Simulation summary

Compound & Space group & Functional & Result \\
\hline
tetragonal mercury beryllium sulfide (Hg3BeS4) & I-42m, tetragonal & an optimally tuned hybrid (PBE-based, with a spin-orbit correction) & offset of the lowest direct gap above the band gap, calculated with the optimally tuned hybrid 0.00 eV \\
rhombohedral Bi3 Cl1 S4 & R3m, rhombohedral & an optimally tuned hybrid (PBE-based, with a spin-orbit correction) & offset of the lowest direct gap above the band gap, calculated with the optimally tuned hybrid 0.06 eV \\
cubic lanthanum oxide & - & an optimally tuned hybrid (PBE-based, with a spin-orbit correction) & offset of the lowest direct gap above the band gap, calculated with the optimally tuned hybrid 0.12 eV \\
rhombohedral BaTiO3 & R3m & an optimally tuned hybrid (PBE-based, with a spin-orbit correction) & offset of the lowest direct gap above the band gap, calculated with the optimally tuned hybrid 0.32 eV \\
alpha-strontium cyanamide & - & an optimally tuned hybrid (PBE-based, with a spin-orbit correction) & offset of the lowest direct gap above the band gap, calculated with the optimally tuned hybrid 0.67 eV \\
rhombohedral B2 H3 N1 O3 & R3, rhombohedral & an optimally tuned hybrid (PBE-based) & offset of the lowest direct gap above the band gap, calculated with the optimally tuned hybrid 0.38 eV; tuned amount of Fock exchange in the short range 35.7 %; second central moment of the Wannier function used in the tuning procedure 1.50 Å² \\
orthorhombic H4 N4 Tc1 V1 & Pbcm, orthorhombic & an optimally tuned hybrid (PBE-based, with a spin-orbit correction) & offset of the lowest direct gap above the band gap, calculated with the optimally tuned hybrid 0.17 eV \\
trigonal lithium calcium oxide (Li2CaO2) & P-3m1, trigonal & an optimally tuned hybrid (PBE-based) & offset of the lowest direct gap above the band gap, calculated with the optimally tuned hybrid 0.21 eV; tuned amount of Fock exchange in the short range 31.4 %; second central moment of the Wannier function used in the tuning procedure 1.04 Å² \\
LN-type zinc metastannate & - & an optimally tuned hybrid (PBE-based, with a spin-orbit correction) & offset of the lowest direct gap above the band gap, calculated with the optimally tuned hybrid 0.00 eV \\
tetragonal Ba2 Ge1 S10 Sb4 & P42/mbc, tetragonal & an optimally tuned hybrid (PBE-based, with a spin-orbit correction) & offset of the lowest direct gap above the band gap, calculated with the optimally tuned hybrid 0.00 eV \\
orthorhombic As3 Rb1 Si3 & Pmn21, orthorhombic & an optimally tuned hybrid (PBE-based, with a spin-orbit correction) & offset of the lowest direct gap above the band gap, calculated with the optimally tuned hybrid 0.01 eV \\
orthorhombic Ge1 Hg1 Se3 & C2221, orthorhombic & an optimally tuned hybrid (PBE-based, with a spin-orbit correction) & offset of the lowest direct gap above the band gap, calculated with the optimally tuned hybrid 0.00 eV \\
rhombohedral strontium hafnium oxide (Sr4HfO6) & R-3c, rhombohedral & an optimally tuned hybrid (PBE-based, with a spin-orbit correction) & offset of the lowest direct gap above the band gap, calculated with the optimally tuned hybrid 0.00 eV \\
Ag2ZnSnS4 & Pc & an optimally tuned hybrid (PBE-based, with a spin-orbit correction) & offset of the lowest direct gap above the band gap, calculated with the optimally tuned hybrid 0.00 eV \\
CuCd2AlTe4 & I-4 & an optimally tuned hybrid (PBE-based, with a spin-orbit correction) & offset of the lowest direct gap above the band gap, calculated with the optimally tuned hybrid 0.00 eV \\
In2Ga4O9 & P-3c1 & an optimally tuned hybrid (PBE-based, with a spin-orbit correction) & offset of the lowest direct gap above the band gap, calculated with the optimally tuned hybrid 0.07 eV \\